Simulation summary

Li3NbO4 (space group I4/mmm, no. 139) / vdW-DF2 / bulk elastic modulus 93 GPa
YSbS (space group P4/nmm, no. 129) / PET-OMAD-S (machine-learned potential) / bulk elastic modulus 77 GPa